Simulation summary

transition-state theory on r²SCAN+rVV10 (no better than guessing on published processes) predicts that the initial uptake of SiH2Cl2 with no inhibitor on bare Si0.5Ge0.5(100), with buckled dimers (p(2×2)) versus amorphous Al2O3 with 7.2 OH per nm² (10 Pa precursor partial pressure) (remark: this method missed its lab check on sticking probabilities; first steps on ideal surfaces, not a film's selectivity; one patch of a glass that a learned potential made; the limits are for a further step that takes 1 s or no time; the slab has a lower form; this approach missed its lab check on selectivity; uptake on Al2O3 may be too high; uptake on bare SiGe may be too low) has a lower limit of log10 of the uptake rate on bare SiGe over that on Al2O3 (500 °C) of -4.5, a lower limit of log10 of the uptake rate on bare SiGe over that on Al2O3 (600 °C) of -5.5, a upper limit of log10 of the uptake rate on bare SiGe over that on Al2O3 (500 °C) of -2.7 and a upper limit of log10 of the uptake rate on bare SiGe over that on Al2O3 (600 °C) of -2.6.